Computed values

* boron nitride, atomically thin sheet, +1.6% in-plane biaxial strain: GGA-PBEsol calculated widest gap in the density of states around EF 4.533 eV, calculated HOMO-LUMO gap 4.533 eV
* beta-BaZrP2O8, Si atom occupying a P lattice site, substituted fraction x = 1/6: GGA-PBEsol cell parameter a 5.310 Å, unit cell dimension c 7.431 Å, mean dopant-site bond length (CN = 4) 1.627 Å, relative change in mean atomic volume 0.485 %
* CuZr2Sb3 in P-4m2, neutral Zr-site vacancy, supercell of 24 atoms: GGA-PBEsol average outward relaxation of the first-neighbor shell around the defect -0.027 Å, max. displacement of host atoms 0.203 Å
* zinc-blende mercuric selenide, (110) surface, 11.1 Å thick film: HSE calculated minimum direct band gap 0.947 eV [experiment: bulk HgSe (F-43m): band gap = 0.0 eV (zero-gap material)]
* Ga3AlAs4 in Cm, (010) surface, 8.2 Å thick film: HSE06@PBE CBM depth below vacuum 3.73 eV
* 1H-CaAlSi in P-6m2, (11-20) surface, 16.8 Å thick film: r²SCAN near-Fermi-level density of states (DOS, window half-width ≈ 0.2 eV) 0.343 states/eV per atom
* hcp Rh in P63/mmc, (11-20) surface, 9.5 Å film: MEAM (force field) E_surf 2.89 J m-2
* protactinium diantimonide, (100)-oriented slab, ≈9 Å thick, Sb → Pb substitution at the outermost Sb sites: r²SCAN near-Fermi-level density of states (DOS, window half-width ≈ 0.2 eV) 1.022 states/eV per atom, degree of spin polarisation around EF 40.60 %, maximum spin magnetic moment on a single atom 1.172 μ_B
* Ba2ZrSnO6 in P4/mmm, neutral O-site vacancy (next to 2 Sn), 30 atoms per supercell, pure elements as reference: GGA-PBEsol formation energy 4.39 eV
* InGa2AlP4 in Amm2: LDA direction-averaged hole mass mh (harmonic mean) 0.226 m0
* W2Mo3 in C2/m, (100) surface, 12.9 Å film: GGA-PBE E_surf 3.03 J m-2
* Au3AgCu2Sn2 in Pm: PET-OMAD-S (machine-learned potential) elastic Debye temperature θD 162.9 K
* Bi2Te3 in R-3m, sheet, 1 layer: GGA-PBE calculated minimum direct band gap 1.293 eV [experiment: bulk Bi2Te3 (R-3m): smallest direct gap = 0.18 eV]
* AgInAsI in R3m, (11-20) surface, 6.5 Å thick film: GGA-PBE valence band maximum below the vacuum level 5.25 eV
* CuPt-ordered In2AsSb in R3m: PET-MAD-S 1.6 (machine-learned potential) volume 31.6 Å3/atom
* HfZrS3Se in Cm: PBE+D3(BJ) volume 22.4 Å3/atom
* C49 TiSi2 in Cmcm, neutral Si vacancy (8-fold site), 30-atom cell, Si-rich: LAK (remark: doubtful: it includes the strain energy of another functional's geometry) formation energy 1.13 eV
* TeSe in P4/mmm: GGA-PBE volume 27.6 Å3/atom
* dinickel germanide in P63/mmc, (10-10) surface, 7.0 Å thick film: PET-OMat-S (machine-learned potential) E_surf 1.59 J m-2
* RbTlO in P4/nmm, (100) surface, 5.1 Å thick film: GGA-PBEsol valence band maximum below the vacuum level 3.70 eV
* Al6As5P in Cm, (010) surface, 18.1 Å thick film: PBE+D3(BJ) valence band maximum below the vacuum level 5.26 eV
* HZO in P21/m, neutral Hf-site vacancy, supercell of 24 atoms: GGA-PBEsol average outward relaxation of the first-neighbor shell around the defect 0.104 Å, max. displacement of host atoms 1.711 Å
* Ge3Sn in P-3m1, (10-10) surface, 14.4 Å film, hydrogen-capped: GGA-PBEsol centre-to-centre vertical distance between the film's highest and lowest atoms other than hydrogen 13.38 Å, minimum interatomic distance excluding H atoms 2.439 Å
* Cd2SeTe in R3m, (11-20) surface, 4.5 Å thick film: PBE+D3 CBM depth below vacuum 3.49 eV
* copper aluminum telluride in I-42d, (110) surface, 8.6 Å thick film: PET-OMAD-S (machine-learned potential) E_surf 0.37 J m-2
* indium in P63/mmc, (0001) surface, 19.4 Å thick film: r2SCAN+rVV10 E_surf 0.50 J m-2 [experiment: In (I4/mmm): mean surface energy = 0.63 J/m² (generally measured just below melting point)]
* HfZrS3Te in P3m1, neutral Zr vacancy, 24-atom cell: LDA near-Fermi-level density of states (DOS, window half-width ≈ 0.4 eV) 0.216 states/eV per atom
* In4NP2As in R3m, (11-20) surface, 4.1 Å thick film: GGA-PBE CBM depth below vacuum 3.85 eV
* alpha-molybdic oxide in Pnma, atomically thin sheet, 2 monolayers: r²SCAN CBM depth below vacuum 6.87 eV [experiment: MoO3 (Pnma): electron affinity = 6.4 eV]
* alpha-quartz silicon dioxide, (0001) surface, 7.3 Å thick film: LDA CBM depth below vacuum 4.78 eV [experiment: SiO2 (phase not stated): electron affinity = 0.9 eV]
* CuZnS2 in P3m1, P substituting for S (next to 1 Cu and 3 Zn), under +2% of biaxial strain in the (0001) plane, 5.56% P: r²SCAN near-Fermi-level density of states (DOS, window half-width ≈ 0.4 eV) 0.545 states/eV per atom
* WMoSe3Te in Imm2, neutral Mo-site vacancy, 24 atoms per supercell, pure elements as reference: MACE-MPA-0+D3(BJ) (machine-learned potential) formation energy 3.70 eV